Simulation summary

SiClI3(a) → SiClI2(a) + I(a) on the Si-terminated (112) face of the tetragonal polymorph of MoSi2 | RPBE//rev-vdW-DF2 (remark: an adsorbate has partly split; the saddle is mainly another motion than the bond's breaking; further bonds break past the saddle) | activation barrier relative to the adsorbed reactant 0.18 eV
Zr3Al (Pm-3m), interstitial N | RPBE + defect scattering theory (remark: not checked against measurements) | specific residual resistivity (dilute limit) 35.5 μΩ cm per at.%
gaseous MgCl(OEt), name: chloro(ethoxo)magnesium | binary-encounter-Bethe (BEB) theory on Hartree-Fock orbitals with an ωB97M-V threshold (remark: not checked against measurements) | total cross section for ionization by electron impact at 70 eV 13.0 Å² | total cross section for ionization by electron impact at 100 eV 12.6 Å² | total cross section for ionization by electron impact at 200 eV 9.88 Å² | total cross section for ionization by electron impact at 500 eV 5.76 Å² | total cross section for ionization by electron impact at 1000 eV 3.48 Å²
amorphous InGaZnO4 of low density (5.24 g/cm³), O atom (bonded to 1 In, 1 Ga and 1 Zn; 3.33 Å from the defect) at interstitial H (charge -1; as H on metal; nearest metals Zn at 1.7 Å, Zn at 1.8 Å, Ga at 3.3 Å, In at 3.5 Å and In at 3.6 Å) | LAK on r2SCAN geometries (remark: such values missed their lab check; a learned potential made the glass; usually not the lowest form at this charge; includes a lasting rearrangement of the glass) | nuclear quadrupole coupling constant C_Q of ¹⁷O 4.52 MHz